BaRuO4F (P-1); HSE06; calculated electronic band gap: 1.8 eV
Cl11La6Os (C2/m, #12); r2SCAN+rVV10; calculated electronic band gap: 0.2 eV